HSE06 on r²SCAN geometries run on hexagonal silicon carbide in P6₃mc, no. 186, B substituting for Si at an a-type threading edge dislocation (TED), 4H crystal, dislocation running along [0001], b = 1/3⟨11-20⟩, plane of glide (11̄00), energetically preferred core of those found, line coverage of one defect per 10.1 Å (remark: not checked against measurements) finished: most stable charge state (at the core, Fermi level at mid-gap) = -1 e, most stable charge state (in the bulk, Fermi level at mid-gap) = -1 e, transition level above the bulk valence band (0/-1, at the core) = 1.36 eV, transition level above the bulk valence band (0/-1, in the bulk) = 0.15 eV
HSE06-D3//r²SCAN+rVV10 run on GaEt3 adsorbed on amorphous HfO2 with 6.7 F per nm², molecular adsorption, coverage 0.84 nm⁻² (remark: not checked against measurements; one small patch, and a learned potential made the glass; the surface is metastable, as it has a lower form) finished: adsorption energy (negative if bound) = -1.61 eV
a collision-limit estimate on ωB97M-V//PBE0-D3(BJ) run on gas-phase reaction GaMe2(CF3) → GaMe(CF3) + Me (remark: not checked against measurements) finished: log10 of an upper bound on the high-pressure rate constant in s⁻¹ (200 °C) = -17.4, log10 of an upper bound on the high-pressure rate constant in s⁻¹ (300 °C) = -11.2, log10 of an upper bound on the high-pressure rate constant in s⁻¹ (400 °C) = -6.8
rev-vdW-DF2 run on Si2H6 adsorbed on Si-terminated NbSi2(10-12) precovered with 7.8 CH3O per nm², 1.53 nm² cell (remark: the surface itself rearranges; an adsorbed state may be short-lived; it may split as it lands) finished: longest Si-H bond length within the adsorbate = 1.50 Å, Si-Si bond length within the adsorbate = 2.35 Å
harmonic transition-state theory on rev-vdW-DF2 run on PH₂* → PH* + H* on Pt(111) (remark: this method missed its lab check on barriers) finished: log10 of the forward rate constant in s⁻¹ (200 °C) = 11.3, log10 of the forward rate constant in s⁻¹ (300 °C) = 11.5, log10 of the forward rate constant in s⁻¹ (400 °C) = 11.7, log10 of the backward rate constant in s⁻¹ (300 °C, per site at unit coverages) = 4.9
r²SCAN run on cubic boron arsenide in F4̄3m, no. 216, isotropic in-plane tensile strain, (111) orientation, out-of-plane lattice spacing optimized finished: strain energy (at 24% biaxial strain) = 980.7 meV/atom
r²SCAN ΔSCF on r²SCAN+rVV10 geometries run on adsorbate-free Cu (111) facet, C atom (in a molecule with no bond to the surface; bonded to 3 H and C) of intact adsorbed Si(nPr)Cl3, adsorption density 1.14 nm⁻² (remark: its lab check passed, but had no case like this; at best metastable, as a reacted form is lower) finished: core-level C 1s binding energy (from the Fermi level, calibrated to one measured line) = 284.51 eV
rev-vdW-DF2 run on CH₃OH on the θ-CuAl₂(101) surface terminated by Al and Cu finished: shortest bond from adsorbate O to surface Al = 2.00 Å, longest C-H bond length within the adsorbate = 1.10 Å, C-O bond length within the adsorbate = 1.46 Å, O-H bond length within the adsorbate = 1.00 Å
HSE run on P-vacancy defect near the interface of a pseudomorphically strained In₀.₅Ga₀.₅As epilayer on InP(001), distance from interface 1 into InP = 2.3 Å, 4 bonds to In (remark: one site in one model; one charge is only metastable; this method missed its lab check) finished: transition level above valence band of InP (+1/-1) = 1.05 eV, transition level below conduction band of InP (+1/-1) = 0.27 eV
r²SCAN+rVV10 on r²SCAN geometries run on W_i in a-Si:H ([H] = 10 at.%), ensemble mean over amorphous models, lowest-energy site in each (remark: not checked against measurements; a learned potential made the glass; charge or spin leaves the guest in some cells) finished: transition level above valence band (+1/0) = 0.35 eV
LAK on r²SCAN geometries run on amorphous In-Ga-Zn-O (In:Ga:Zn = 1:2:1), O atom (bonded to 1 In, 1 Ga and 1 Zn; 2.71 Å from the defect) at interstitial H (charge -1; as H on metal; nearest metals Ga at 1.6 Å, Zn at 2.1 Å, In at 2.8 Å, Zn at 3.0 Å and Zn at 3.2 Å) (remark: such values missed their lab check; a learned potential made the glass; usually not the lowest form at this charge) finished: quadrupole coupling C_Q of ¹⁷O = 4.69 MHz
GGA-PBEsol run on noncentrosymmetric orthorhombic Pca2₁ polymorph of ZrO₂, (011) film, biaxial strain ε = 0%, uniform switching, tetragonal pathway (remark: the same calculation in r2SCAN+rVV10 missed its lab check; real films switch at far lower fields) finished: intrinsic coercive field from the path's steepest slope (forward) = 10.6 MV/cm, intrinsic coercive field from the path's steepest slope (backward) = 10.7 MV/cm
r²SCAN run on interstitial O in amorphous InGaZnO4 of low density (4.75 g/cm³), at a site where it rests at charge 0 as a peroxide ion, with O bonded to Ga at 1.90 Å, In at 2.28 Å, and O bonded to Zn at 2.15 Å, In at 2.25 Å, In at 2.26 Å (remark: a learned potential made the glass; not checked against measurements, and a related check on crystals missed; the RPA puts such levels lower in energy; one site in one model; includes a lasting rearrangement of the glass) finished: transition level below conduction band (0/-2) = 1.21 eV
r²SCAN run on zinc oxide, nitrogen-vacancy pair (N_O–V_O), defect charge +1, Cs point symmetry finished: mean distance from N to 4 Zn neighbours (for the defect's N) = 1.908 Å, net spin moment = 0 μB
r²SCAN+rVV10 run on (2×1)-reconstructed Si(100) carrying one Br on every dimer atom, etch step (*Si)2SiBr2 + Cl(g) → (*Si)SiBr2Cl + *Si• (Cl• breaking the Si-Si back bond; once the site has reacted with 1 Br2), A = 1.18 nm² per surface cell (remark: not checked against measurements; includes the strain of a crowded layer; one ligand starts as a bridge to another atom; other bonds change too; without the halogen atom's spin-orbit coupling) finished: reaction energy (from the separated reactants to the product) = -2.16 eV
RPBE//rev-vdW-DF2 run on reaction Ti(N(CH3)2)Cl* → Ti(N(CH3)2)* + Cl* on Si/Ti-terminated C54-TiSi2(131) (axes a < b < c) (remark: the saddle has no imaginary mode on a rigid slab) finished: activation barrier from the adsorbed reactant = 1.37 eV
rev-vdW-DF2 run on decomposition of SiH₂Cl₂* to SiH₂Cl* + Cl* on Ru/Si-terminated RuSi(110) in the CsCl structure type, preloaded with 7.2 Cl/nm², lateral cell area: 0.97 nm² (remark: not checked against measurements; the layer rearranges into a higher form than its reference, and a lower one may exist) finished: reaction energy (each species adsorbed separately) = 0.20 eV
LC-ωPBE-D3(BJ)/SMD//B3LYP-D4 run on the aqueous oxidation of the Si-Ge bond of SiH2(OH)-GeH3 (a cluster model of SiGe) by H2SO5, 3 further explicit waters, etchant at 1 mol/L, its parts already together, multistep oxidation (remark: this method missed its lab check) finished: Gibbs energy of the reactant complex relative to the separated reactants (25 °C) = 15.6 kJ/mol, Gibbs energy of the intermediate relative to the separated reactants (adduct, 25 °C) = 38.8 kJ/mol, Gibbs energy of the second transition state relative to the separated reactants (Si-O forms, Ge-O forms, Si-Ge breaks, O-O breaks and H transfer, 25 °C) = 109.2 kJ/mol, Gibbs energy of the product complex relative to the separated reactants (25 °C) = -456.3 kJ/mol
r²SCAN run on amorphous In-Ga-Zn oxide (In:Ga:Zn = 1:1:4), O atom (bonded to 4 Zn; 3.97 Å from the defect) at interstitial H (charge -1; as a hydroxyl; nearest metals Zn at 2.5 Å, Zn at 2.5 Å, Zn at 2.5 Å, Zn at 2.8 Å and Ga at 3.2 Å) (remark: such values missed their lab check; a learned potential made the glass; it may ionize in a larger cell; metals trap two of the electrons, and in HSE06 such forms are almost never as stable as charge +1) finished: quadrupole coupling C_Q of ¹⁷O = 3.87 MHz, field-gradient asymmetry η = 0.54
binary-encounter-Bethe (BEB) theory on G0W0 levels//ωB97X-D3(BJ) run on gaseous ZrF(NMe2)2, name: bis(dimethylamido)fluorozirconium (remark: not checked against measurements) finished: total electron-impact ionization cross section at 50 eV = 22.4 Å², total electron-impact ionization cross section at 70 eV = 23.7 Å², total electron-impact ionization cross section at 100 eV = 23.2 Å², total electron-impact ionization cross section at 200 eV = 18.5 Å², total electron-impact ionization cross section at 500 eV = 11.0 Å², total electron-impact ionization cross section at 1000 eV = 6.67 Å²
r²SCAN run on amorphous In-Ga-Zn-O (In:Ga:Zn = 2:1:3), Zn atom (bonded to 4 O; to 5 O without the defect; 2.36 Å from the defect) at an O vacancy (charge +2; the missing O was bonded to 3 In and 1 Zn; nearest metals In at 2.2 Å, Zn at 2.4 Å, In at 2.4 Å, In at 2.5 Å and Zn at 2.8 Å) (remark: not checked against measurements; a learned potential made the glass; without the cell's charged background, about 0.2 eV higher per unit of positive charge; with the core hole its sign may differ) finished: initial-state Zn 1s binding-energy shift (relative to its element's mean in the defect-free film) = 0.19 eV, initial-state Zn 1s binding-energy shift (relative to the same atom without the defect) = 0.39 eV
r²SCAN-D4//ωB97X-D3(BJ) run on gas-phase dissociation MnCp(CO)(CNMe) → MnCp(CNMe) + CO, CNMe: methyl isocyanide (remark: not checked against measurements; a ground state's spin is unsure) finished: bond dissociation energy at 0 K = 1.50 eV
r²SCAN run on a-InGaO (In:Ga = 1:2), O atom (bonded to 2 In and 1 Ga; to 1 In and 2 Ga without the defect; 1.75 Å from the defect) at an O vacancy (charge +2; the missing O was bonded to 1 In and 2 Ga; nearest metals In at 2.1 Å, Ga at 2.2 Å, Ga at 2.4 Å, Ga at 3.0 Å and Ga at 3.7 Å) (remark: not checked against measurements; a learned potential made the glass; includes a lasting rearrangement of the glass; without the cell's charged background, about 0.2 eV higher per unit of positive charge; with the core hole its sign may differ) finished: initial-state O 1s binding-energy shift (relative to its element's mean in the defect-free film) = -0.14 eV, initial-state O 1s binding-energy shift (relative to the same atom without the defect) = 0.28 eV
RPBE on rescaled rev-vdW-DF2 geometries run on subsurface interstitial O under the Mo/Si-terminated tetragonal MoSi2(110) surface, the most weakly bound atom of an adsorbed layer of 9.3 O atoms/nm² (5 per cell), with the others left on the surface, most stable site 2.15 to 4.3 Å deep (remark: the same calculation in rev-vdW-DF2 missed its lab check on pure metals) finished: energy relative to O on the surface = 3.20 eV
BEEF-vdW on rev-vdW-DF2 geometries run on Ir(111) (clean surface), ordered monolayer of the thiol C12H23F3S (R-SH → RS* + ½ H2, R = 12,12,12-trifluorododecyl), molecules packed at 3.14 per nm², 1 to a cell (remark: not checked against measurements) finished: work function of the uncoated surface = 5.72 eV
PBEsol on HSE06 geometries run on beta-gallium oxide, iron-zirconium pair (Fe_Ga–Zr_Ga), charge +1, spin 5/2, on the Ga site with 6 O at a mean 2.00 Å and the Ga site with 6 O at a mean 2.00 Å, about C1 symmetry, nucleus: O with 3 Ga at 1.87 to 2.09 Å and 1 Fe at 2.05 Å, 2.05 Å from the atom with the most spin finished: isotropic ¹⁷O hyperfine coupling a = -10.8 MHz, axial ¹⁷O hyperfine coupling b (A∥ = a + 2b) = -2.90 MHz, quadrupole coupling eQVzz/h of ¹⁷O = -2.51 MHz, net spin on the atom (in its Voronoi cell) = 0.111 electrons
ωB97X-D3(BJ) run on the transition state of the gas-phase protolysis SiI2(CH3)(N(CH3)2) + HI → SiI3N(CH3)2 + CH4, singlet path finished: H-C distance (forming bond) = 1.19 Å, H-C Mayer bond order (forming bond) = 0.58
r²SCAN on r²SCAN+rVV10 geometries run on amorphous Si₂N₂O slab with 1.7 NH₂/nm², 3.4 OH/nm² and 3.4 NH/nm² on its surface, O atom (bonded to C, and to Si of the surface) of intact adsorbed hexafluoroacetylacetone (enol), adsorption density 0.85 nm⁻² (remark: one small patch, and a learned potential made the glass; the surface is metastable, as it has a lower form; at best metastable, as a reacted form is lower) finished: Bader charge of O (ground state) = -1.34 e, Bader charge of O (with the core hole, counting its charge) = -0.78 e, adsorbate's gain of Bader electrons with the core hole (which overstates the charge transfer) = 0.14
HSE run on rutile (titanium dioxide), rhenium atom occupying a titanium lattice site, charge 0, spin 3/2, about D2h symmetry, nucleus: O with 2 Ti at 1.95 Å and 1 Re at 2.00 Å, 2.0 Å from the atom with the most spin, mean of 4 alike finished: principal ¹⁷O hyperfine value (smallest in size) = -1.62 MHz, principal ¹⁷O hyperfine value (middle in size) = -2.30 MHz, principal ¹⁷O hyperfine value (largest in size) = 5.10 MHz, core-polarization part of the isotropic ¹⁷O hyperfine coupling = 2.29 MHz
LAK on r²SCAN geometries run on amorphous In-Zn oxide (In:Zn = 1:3), O atom (bonded to 1 In and 3 Zn at 1.96 to 2.14 Å), defect-free, quenched sample 6 (remark: such values missed their lab check; a learned potential made the glass) finished: quadrupole coupling C_Q of ¹⁷O = -2.79 MHz
harmonic transition-state theory on RPBE//rev-vdW-DF2 run on Ru(acac)2(CO)₂* → Ru(acac)(CO)₂* + acac* (acac = acetylacetonate) on Ru(0001) with a preadsorbed C₂H₅ layer of 4.4 per nm², 1.59 nm² cell, acac: acetylacetonate (remark: the layer rearranges into a higher form than its reference, and a lower one may exist; the search may have missed a lower arrangement of the layer; a lower path may have been missed; may be too fast, as any rise to the separated fragments isn't counted; the reactant is unbound in this method, so this means little) finished: log10 of the forward rate constant in s⁻¹ (200 °C) = -1.1, log10 of the forward rate constant in s⁻¹ (300 °C) = 1.6, log10 of the forward rate constant in s⁻¹ (400 °C) = 3.5
HSE06 on r²SCAN geometries run on cubic gallium arsenide in F4̄3m, no. 216, substitutional As on the Ga site at the Ga core of a Lomer dislocation, Burgers vector 1/2⟨110⟩, line along ⟨110⟩, glide plane (001), core structure: 5/7 ring, one defect per 16.0 Å of line (remark: the same calculation in r2SCAN missed its lab check in Si; includes the potential of a charged line, which depends on the cell; the crystal between the cell's cores is strongly sheared) finished: binding energy to the dislocation (positive if they attract, Fermi level 47% of the way up the gap, charge +2 at the core and +1 in the bulk) = 2.04 eV, binding energy to the dislocation (positive if they attract, charge +2) = 2.18 eV